Ta3Tl in P4/mmm | r2SCAN | calculated band gap 0.00 eV
Mg6Pd2Ga in P-3m1 | optB88-vdW | calculated band gap 0.00 eV